First-principles data

Crystal	System	Method	Remark	Result
Hf(NMe2)4 adsorbed on fluorinated rutile TiO2(110), with 5.2 terminal F and 5.2 bridging F per nm²	coverage 0.87 per nm², intact	r2SCAN+rVV10	the gap nearly closes, so it's sensitive to the cell and method; the surface is metastable, as it has a lower form; at best metastable, as a reacted form is lower in r2SCAN+rVV10	net Bader charge of the adsorbate 1.72 e; vacuum level shift ΔE$_{vac}$ due to adsorption -3.06 eV; adsorbate spin magnetic moment from Hirshfeld partitioning (absolute value) 1.98 Bohr magnetons
N2H4 adsorbed on Ir(111) precovered with 1.2 (MeCp) per nm²	1.61 nm² cell	rev-vdW-DF2	-	net Bader charge of the adsorbate 0.21 e; work-function difference between the surface with and without the adsorbate -0.22 eV; highest harmonic wavenumber of the adsorbate 3377 cm^-1
Mo(CO)6 on OH-terminated 4H-SiC(0001), all top-layer Si dangling bonds capped by OH	adsorbed as the whole molecule, 1.02 per square nanometre	r2SCAN+rVV10	an idealized termination	net Bader charge of the adsorbate 0.00 e; vacuum level shift ΔE$_{vac}$ due to adsorption 0.00 eV
adsorbed cyclo-CH$_2$CH$_2$CH$_2$CHCHCH on the (111) surface of nickel	-	rev-vdW-DF2	-	net Bader charge of the adsorbate -0.18 e; work function shift on adsorption at 1 adsorbate per 0.85 nm² -1.16 eV; highest harmonic wavenumber of the adsorbate 2981 cm^-1
MoO$_2$(NH) on Mo/N-terminated β-Mo$_2$N(001)	-	rev-vdW-DF2	-	net Bader charge of the adsorbate -1.29 e; work function shift on adsorption at 1 adsorbate per 1.08 nm² 0.18 eV; highest harmonic wavenumber of the adsorbate 3414 cm^-1
Ta(HCl)(NH)Cl$_4$ adsorbed on the N-terminated (10-11) surface of ε-TaN	-	rev-vdW-DF2	-	net Bader charge of the adsorbate -1.26 e; work function shift on adsorption at 1 adsorbate per 1.12 nm² -0.03 eV; highest harmonic wavenumber of the adsorbate 3265 cm^-1
SF6 adsorbed on α-cristobalite SiO2(101) with 2.4 OSiMe3 and 2.4 OH per nm²	coverage 0.61 per nm², intact	r2SCAN+rVV10	one of several forms of this termination	net Bader charge of the adsorbate -0.03 e; vacuum level shift ΔE$_{vac}$ due to adsorption 0.00 eV
BCl$_3$ on unpassivated RuAl(110)	molecularly adsorbed at 1.00 per nm²	r2SCAN+rVV10	at best metastable, as a reacted form is lower in r2SCAN+rVV10	net Bader charge of the adsorbate -0.05 e; ΔΦ$_{ads}$ -0.65 eV
hexafluoroacetylacetone (enol) adsorbed on hydroxylated wurtzite ZnO(10-10), with 3.0 terminal OH, 3.0 bridging OH and 3.0 H2O per nm²	molecularly adsorbed at 0.75 per nm²	r2SCAN+rVV10	at best metastable, as a reacted form is lower in r2SCAN+rVV10	net Bader charge of the adsorbate -0.04 e; vacuum level shift ΔE$_{vac}$ due to adsorption -0.11 eV
Si2H6 adsorbed on Mo(110) precovered with 4.5 N(CH3)2 per nm²	1.12 nm² cell	rev-vdW-DF2	it may split as it lands	net Bader charge of the adsorbate 0.00 e; work-function difference between the surface with and without the adsorbate 0.04 eV; highest harmonic wavenumber of the adsorbate 2161 cm^-1
PCl$_3$ on unpassivated NiAl(110)	molecularly adsorbed at 1.08 per nm²	r2SCAN+rVV10	at best metastable, as a reacted form is lower in r2SCAN+rVV10	net Bader charge of the adsorbate -0.20 e; ΔΦ$_{ads}$ -0.09 eV
Rh(CH$_3$C(O)CHC(CH$_2$)O)(CO)$_2$ adsorbate on the Rh(211) slab	-	rev-vdW-DF2	-	net Bader charge of the adsorbate -0.81 e; work function shift on adsorption at 1 adsorbate per 1.78 nm² 0.11 eV; highest harmonic wavenumber of the adsorbate 3085 cm^-1
HfCl4 adsorbed on hydroxylated bixbyite Y2O3(111), with 3.1 bridging OH per nm²	coverage 0.52 per nm², intact	r2SCAN+rVV10	at best metastable, as a reacted form is lower in r2SCAN+rVV10; a bond of the surface opens	net Bader charge of the adsorbate -0.37 e; vacuum level shift ΔE$_{vac}$ due to adsorption 1.32 eV
CC(O)O(ads) on Cu(111)	-	rev-vdW-DF2	-	net Bader charge of the adsorbate -1.04 e; work function shift on adsorption at 1 adsorbate per 0.9 nm² 1.28 eV; highest harmonic wavenumber of the adsorbate 1587 cm^-1
Ru(dmbd) adsorbed on Ru(0001)	dmbd: 2,3-dimethylbutadiene	rev-vdW-DF2	-	net Bader charge of the adsorbate 0.15 e; work function shift on adsorption at 1 adsorbate per 1.02 nm² -1.06 eV; highest harmonic wavenumber of the adsorbate 3116 cm^-1
Ti(N(CH3)2)2(HCl)NCl adsorbed on N/Ti-terminated TiN(100)	-	rev-vdW-DF2	-	net Bader charge of the adsorbate -1.23 e; work function shift on adsorption at 1 adsorbate per 1.34 nm² 0.57 eV; highest harmonic wavenumber of the adsorbate 3055 cm^-1
FeCp2 adsorbed on hydroxylated α-Al2O3(0001), with 15.3 bridging OH per nm²	molecularly adsorbed at 0.73 per nm²	r2SCAN+rVV10	-	net Bader charge of the adsorbate -0.01 e; vacuum level shift ΔE$_{vac}$ due to adsorption 0.09 eV
SiH$_4$ adsorbed on H-terminated Ge(111), with one H on each top Ge atom	molecularly adsorbed at 0.80 per nm²	r2SCAN+rVV10	-	net Bader charge of the adsorbate -0.01 e; vacuum level shift ΔE$_{vac}$ due to adsorption 0.01 eV
atomic Co adsorbed on Si-terminated CoSi2(111) precovered with 16.1 Si per nm²	supercell area of 1.12 nm²	rev-vdW-DF2	-	net Bader charge of the adsorbate -0.32 e; work-function difference between the surface with and without the adsorbate -0.01 eV; highest harmonic wavenumber of the adsorbate 216 cm^-1
MoCl$_5$/β-Si$_3$N$_4$(0001) adsorption system with site densities of 6.0 per nm² for NH$_2$ and 6.0 per nm² for NH	molecularly adsorbed at 0.67 per nm²	r2SCAN+rVV10	the gap nearly closes, so it's sensitive to the cell and method	net Bader charge of the adsorbate -0.40 e; vacuum level shift ΔE$_{vac}$ due to adsorption 1.68 eV; adsorbate spin magnetic moment from Hirshfeld partitioning (absolute value) 1.25 Bohr magnetons
cyclo[C(CH3)(SiCl2)CHCHCHCH] adsorbed on Si-terminated PtSi(011) (axes b < a < c)	-	rev-vdW-DF2	-	net Bader charge of the adsorbate -0.87 e; work function shift on adsorption at 1 adsorbate per 1.58 nm² -0.24 eV; highest harmonic wavenumber of the adsorbate 3097 cm^-1
NH$_2$ on Si$_{0.5}$Ge$_{0.5}$(100) whose Si–Ge dimers carry OH on Si and H on Ge, alternating sides along the row	molecularly adsorbed at 0.82 per nm²	r2SCAN+rVV10	one random arrangement of the alloy; at best metastable, as a reacted form is lower in r2SCAN+rVV10; a bond of the surface opens	net Bader charge of the adsorbate -0.79 e; vacuum level shift ΔE$_{vac}$ due to adsorption -0.15 eV; adsorbate spin magnetic moment from Hirshfeld partitioning (absolute value) 0.07 Bohr magnetons
SiC* on Al-terminated Al$_3$Ti(110)	-	rev-vdW-DF2	-	net Bader charge of the adsorbate -2.91 e; work function shift on adsorption at 1 adsorbate per 1.4 nm² 0.01 eV; highest harmonic wavenumber of the adsorbate 682 cm^-1
EtOH adsorbed on Si(100)-(2×1), with one OH and one H on each dimer, and every OH on the same side of the row	molecularly adsorbed at 0.85 per nm²	r2SCAN+rVV10	-	net Bader charge of the adsorbate 0.01 e; vacuum level shift ΔE$_{vac}$ due to adsorption 0.09 eV
SiHI2 adsorbed on Si-terminated NiSi2(111)	-	rev-vdW-DF2	-	net Bader charge of the adsorbate -0.13 e; work function shift on adsorption at 1 adsorbate per 1.15 nm² 0.08 eV; highest harmonic wavenumber of the adsorbate 2114 cm^-1
SiF$_2$N(CH$_3$)$_2$ adsorbate on Si-terminated RhSi(011) with the MnP structure (lattice axes b < a < c)	-	rev-vdW-DF2	-	net Bader charge of the adsorbate -0.04 e; work function shift on adsorption at 1 adsorbate per 1.58 nm² -0.41 eV; highest harmonic wavenumber of the adsorbate 3025 cm^-1
CH$_3$CH$_2$CH$_2$CH adsorbed on the Si-terminated TiSi(210) surface (b < c < a)	-	rev-vdW-DF2	-	net Bader charge of the adsorbate -1.14 e; work function shift on adsorption at 1 adsorbate per 0.97 nm² -0.54 eV; highest harmonic wavenumber of the adsorbate 3013 cm^-1
CNH$_2$ adsorption on Ru/Si-terminated CsCl-type RuSi(110)	-	rev-vdW-DF2	-	net Bader charge of the adsorbate -0.85 e; work function shift on adsorption at 1 adsorbate per 0.97 nm² -0.83 eV; highest harmonic wavenumber of the adsorbate 3448 cm^-1
CH2CCC adsorbed on Co/Si-terminated CoSi(100)	-	rev-vdW-DF2	-	net Bader charge of the adsorbate -2.12 e; work function shift on adsorption at 1 adsorbate per 1.17 nm² -0.14 eV; highest harmonic wavenumber of the adsorbate 3099 cm^-1
Mo(NtBu)2(NMe2)2 adsorbed on bare W(110)	molecularly adsorbed at 0.67 per nm²	r2SCAN+rVV10	partly dissociated, with a bond stretched by over 18%; at best metastable, as a reacted form is lower in r2SCAN+rVV10	net Bader charge of the adsorbate -1.63 e; ΔΦ$_{ads}$ -1.71 eV
Ti(N(CH3)2)2(CH3)Cl adsorbed on Al-terminated γ-TiAl(110)	-	rev-vdW-DF2	-	net Bader charge of the adsorbate -1.74 e; work function shift on adsorption at 1 adsorbate per 1.37 nm² -0.48 eV; highest harmonic wavenumber of the adsorbate 3056 cm^-1
HCHO adsorbate on a clean TiSi$_2$(001) substrate (C54 phase)	molecularly adsorbed at 0.64 per nm²	r2SCAN+rVV10	the thin slab distorts; the surface is metastable, as it has a lower form	net Bader charge of the adsorbate -1.55 e; ΔΦ$_{ads}$ -0.05 eV